Calculated properties

Formula; Space group; Theory; Tc within anisotropic Migdal-Eliashberg theory at the r2SCAN level [K]
BN₃Zr₄; Pm3̄m, cubic; anisotropic Eliashberg theory in r2SCAN; 5.6
Mo₇Tc; Im3̄m, cubic; anisotropic Eliashberg theory in r2SCAN; 8.3
AgDyTl₂; I4/mmm, tetragonal; anisotropic Eliashberg theory in r2SCAN; 0.4
RhSiY₂; Amm2, orthorhombic; anisotropic Eliashberg theory in r2SCAN; 1.2